Computed values

Task: estimate the HSE06 hybrid DFT result for the (112̄0) surface plane of Ag₃Te in P6₃/mmc, no. 194 (thickness t = 9.2 Å).
Answer: calculated energy gap 0.00 eV

Task: estimate the HSE06 hybrid DFT result for the (100) surface plane of perovskite BiInO₃ in Pna2₁, no. 33 (thickness t = 6.0 Å).
Answer: calculated energy gap 3.72 eV

Q: What does r2SCAN meta-GGA give for Zr₄GeC₂As in P6̄m2, no. 187?
A: The calculated energy gap is 0.00 eV.

Task: estimate the r2SCAN+rVV10 result for the (001) surface plane of Sn₃Se₄ in C2/m, no. 12 (thickness t = 18.6 Å).
Answer: calculated energy gap 0.00 eV

Task: estimate the HSE06 hybrid DFT result for the (110) surface plane of pyrite-type SiN₂ (thickness t = 9.4 Å).
Answer: calculated energy gap 1.93 eV

Q: What does DFT-LDA give for the (100) surface plane of ordered In₀.₆Ga₀.₂Al₀.₂Sb in Imm2, no. 44 (thickness t = 4.5 Å)?
A: The calculated energy gap is 0.96 eV.

Task: estimate the MS0 result for the (100) surface plane of SrLa₂S₂F₄ in I4/mmm, no. 139 (thickness t = 8.0 Å).
Answer: calculated energy gap 3.02 eV

Task: estimate the AM05 result for ordered Ga₀.₇₅Al₀.₁₂₅In₀.₁₂₅As₀.₇₅Sb₀.₂₅ in Pm, no. 6.
Answer: calculated energy gap 0.00 eV